Computed values

Calculations on Cr$_2$Pd$_2$Ag$_3$Au (Fmmm, no. 69) with LDA (remark: doubtful: it includes the strain energy of another functional's geometry) yield a CrPdAu$_2$–CrPdAg$_2$ mixing energy (P4/mmm endmembers as reference) of -9.480 meV per atom.